DFT results

Task: estimate the PBEsol result for AlLaSn (P-6m2).
Answer: formation energy -0.6 eV per atom

Q: What does r2SCAN give for Cl6IrLiTl2 (I4/m)?
A: The formation energy is -1.2 eV per atom.

Task: estimate the HSE06 result for La2NiPdSb2 (P-6m2) (remark: doubtful: it includes the strain energy of another functional's geometry).
Answer: formation energy -1.2 eV per atom

Q: What does MS0 give for HfZrTiN2 (R3m)?
A: The formation energy is -1.5 eV per atom.

Q: What does optB86b-vdW give for V2SbS (R3m)?
A: The formation energy is -0.4 eV per atom.

Task: estimate the r²SCAN+D3(BJ) result for NbS3TeZr (P3m1).
Answer: formation energy -1.4 eV per atom

Task: estimate the HSE06 result for N6NbTa3V2 (P-6).
Answer: formation energy -1.2 eV per atom

Task: estimate the r2SCAN result for AlInPSb (Cm).
Answer: formation energy -0.3 eV per atom

Q: What does HSE06 give for In2Mg3 (P-3m1) (remark: doubtful: it includes the strain energy of another functional's geometry)?
A: The formation energy is 0.0 eV per atom.

Task: estimate the PBEsol result for Ag2AsBa4P (P2/m).
Answer: formation energy -0.6 eV per atom

Task: estimate the rMS-RPBEl result for N6NbTa4V (P-6).
Answer: formation energy -1.0 eV per atom

Task: estimate the PBEsol+D3(BJ) result for Br5ClHg4I2 (Fmm2) (remark: doubtful: it includes the strain energy of another functional's geometry).
Answer: formation energy -0.7 eV per atom

Task: estimate the PET-OMAD-S (machine-learned potential) result for ordered Ba0.25Sr0.75Mg (Im-3m).
Answer: formation energy 0.0 eV per atom

Task: estimate the LDA result for F6MgZr (R-3) (remark: doubtful: it includes the strain energy of another functional's geometry).
Answer: formation energy -3.9 eV per atom

Q: What does PBEsol give for CdHg2MgS4 (Cm)?
A: The formation energy is -0.6 eV per atom.

Task: estimate the RPA@r²SCAN result for STi2Y (R3m).
Answer: formation energy -0.6 eV per atom

Task: estimate the r²SCAN+D4 result for AgBr2Rb (R-3m) (remark: doubtful: it includes the strain energy of another functional's geometry).
Answer: formation energy -1.3 eV per atom

Q: What does PBEsol+D3 give for Li2O4SiSr (I-42m)?
A: The formation energy is -2.8 eV per atom.

Task: estimate the SOGGA result for CoP2W (P63/mmc).
Answer: formation energy -0.7 eV per atom

Q: What does optB88-vdW give for AgCd2InSe4 (I-42m)?
A: The formation energy is -0.5 eV per atom.

Q: What does RPA@r²SCAN give for CoNiSn4 (R-3m)?
A: The formation energy is -0.1 eV per atom.

Task: estimate the r2SCAN result for IrMgRhSc (F-43m).
Answer: formation energy -0.8 eV per atom

Q: What does MACE-MPA-0 (machine-learned potential) give for BaMgO8S2 (R-3)?
A: The formation energy is -2.3 eV per atom.

Task: estimate the mBEEF result for Ca2HgO3 (R-3m) (remark: doubtful: it includes the strain energy of another functional's geometry).
Answer: formation energy -2.4 eV per atom

Task: estimate the PBEsol result for SrScIr4 (F-43m).
Answer: formation energy -0.4 eV per atom

Task: estimate the r2SCAN result for SSe3SnZn3 (Pmm2).
Answer: formation energy -0.6 eV per atom

Q: What does HSE06 give for Sc2ZnSb (Amm2) (remark: doubtful: it includes the strain energy of another functional's geometry)?
A: The formation energy is -0.7 eV per atom.

Task: estimate the r2SCAN result for PbSeSn2Te3Zn (Amm2).
Answer: formation energy -0.4 eV per atom

Task: estimate the vdW-DF result for Al2Co6Hf3In (Immm) (remark: doubtful: it includes the strain energy of another functional's geometry).
Answer: formation energy -0.4 eV per atom

Task: estimate the MACE-MPA-0 (machine-learned potential) result for MnIr5 (Cmmm).
Answer: formation energy -0.1 eV per atom

Task: estimate the PBEsol result for AlCuI4 (I-4).
Answer: formation energy -0.7 eV per atom

Task: estimate the PBEsol result for Rb2PoCl6 (Fm-3m).
Answer: formation energy -1.4 eV per atom